Simulation summary

- a-WO$_{3}$ vs. a-HfO$_{2}$ substrate pair (the former modeling W native oxide with 4.1 OH/nm², the latter with 6.7 OH/nm²), initial uptake of MoO2Cl2 after the inhibitor acetylacetone (enol) (100 Pa; a layer with a one-molecule gap in each cell wherever it stays), at 10 Pa precursor: transition-state theory on ωB97M-V//r2SCAN+rVV10 (no better than guessing on published processes) (remark: r2SCAN+rVV10 missed its lab check on sticking probabilities; first steps on ideal surfaces, not a film's selectivity; one patch of a glass that a learned potential made; the limits are for a further step that takes 1 s or no time; this approach missed its lab check on selectivity; uptake on HfO2 is rough; uptake on oxidised W is rough) lower-bound estimate of the decadic logarithm of the uptake-rate ratio of oxidised W to HfO$_{2}$ at 250 °C -3.1, upper limit of log10 of the uptake rate on oxidized W over that on HfO$_{2}$ at 250 °C -1.9